Crystal & Symmetry & Theory & Principal component of the electric field gradient at the titanium site [×10²¹ V/m²] & Ti quadrupolar asymmetry parameter η$_{Q}$ & Magnitude of the Ti quadrupole coupling constant [MHz] & max. NQR freq. (Ti) [MHz] \\
\hline
PtTi2Se6 & C2/m & r2SCAN+rVV10 & -1.88 & 0.04 & 11.2 & 2.40 \\